First-principles data

- Tl2LiAgI2Cl2 [Pmm2, No. 25]: MACE-MPA-0 (machine-learned potential) formation energy -1.0 eV/atom